DFT results

Q: What does DFT-r2SCAN give for Br12CsPb4Tl3 [Pm] (remark: doubtful: it includes the strain energy of another functional's geometry)?
A: The energy of mixing ΔE_mix (reference states: CsPbBr3 and TlPbBr3, both in space group Pnma) is 7.012 meV per atom.